DFT results

compound & symmetry & system & observed & method & remark & result \\
\hline
Se (elemental selenium) & Cmcm & (010) surface plane, thickness t = 7.8 Å & Se (gray, P3121): work function 5.9 eV (listed as electronic, not thermal, work function) & HSEsol & doubtful & work function 5.22 eV \\
Rb2ZrBr6 & Fm-3m & - & - & DFT-PBEsol & - & shear modulus (Hill average) 6.64 GPa; Young's modulus (Hill average) 16.96 GPa; elastic constant C11 19.02 GPa; elastic constant C12 9.59 GPa; elastic constant C44 8.34 GPa; Poisson's ratio (Hill average) 0.278 \\